Calculated properties

At the DFT (PBEsol) level, BaF2 (barium fluoride) (No. 189) shows a formation energy of -3.87 eV/atom. Experiment gives BaF2 (Fm-3m) a formation enthalpy of -1200 kJ/mol (298 K).

At the DFT (r2SCAN) level, Na2PbOTe (No. 123) shows a volume of 22.1 Å³/atom.

At the HISS+SOC level, K2Li4LaAcAs4 (No. 12) ((001) in-plane biaxial strain of +0.5%) shows a theoretical smallest direct gap of 1.624 eV.

At the DFT-LDA level, CGe12Si3 (No. 156) shows a formation energy of 0.19 eV/atom.